Simulation summary

When the reaction [C2H3O2]* + Mo(CO)6 → [C2H3O2]Mo(CO)5* + CO at a full inhibitor layer of acetic acid (bound by AcOH + OH* → C2H3O2* + H2O; 3.4 per nm²), less one molecule per cell, on OH-terminated amorphous SiO2 (4.1 OH nm⁻²) (supercell area 1.45 nm², p_gas = 10 Pa) is calculated with transition-state theory on rev-vdW-DF2//r²SCAN+rVV10 (remark: not checked against measurements; one patch of a glass that a learned potential made; the slab has a lower form; with estimated vibrations), the log10 of the rate constant of the reaction from the adsorbed state in s⁻¹ (250 °C) is -0.1.

We ran transition-state theory on optB88-vdW//r²SCAN+rVV10 on the reaction imidazole → N2C3H3* + H* (by N-H scission) on OH-terminated amorphous Al2O3 (7.2 OH nm⁻²) (supercell area 1.11 nm², p_gas = 10 Pa) (remark: r2SCAN+rVV10 missed its lab check on sticking probabilities; one patch of a glass that a learned potential made; the slab has a lower form; with estimated vibrations) and found that its log10 of the rate constant of the reaction from the adsorbed state in s⁻¹ (250 °C) is -5.5.

We ran transition-state theory on HSE06-D3(BJ)//r²SCAN+rVV10 on the reaction RuO3(OH)* + H2 → RuHO2(OH)2* on Cu2O(100) with 5.6 bridging OH per nm² (a model of copper's native oxide), carrying the product of O-H* + RuO4 → O-RuO3(OH)* (1.43 nm² cell, gas at 10 Pa) (remark: not checked against measurements; a spin crossing wasn't calculated; the precursor's own reaction is doubtful; with estimated vibrations) and found that its log10 of the rate constant of the reaction from the adsorbed state in s⁻¹ (250 °C) is -2.5.

We ran transition-state theory on rev-vdW-DF2//r²SCAN+rVV10 on the reaction Ru(dmbd)(CO)3 → Ru(dmbd)(CO)2* + CO* (Ru(dmbd)(CO)3 = tricarbonyl(2,3-dimethylbutadiene)ruthenium) at a full inhibitor layer of trimethoxy(propyl)silane (bound by Si(nPr)(OMe)3 → SiC6H15O3* + ½ H2; 1.9 per nm²) on bare Ru(0001) (1.57 nm² cell, gas at 10 Pa) (remark: not checked against measurements; from a constrained structure, not a true saddle; the inhibitors move aside, over an unknown barrier; the top may be a constrained point on the way into the layer; with estimated vibrations) and found that its log10 of the rate constant of the reaction from the adsorbed state in s⁻¹ (250 °C) is -17.6.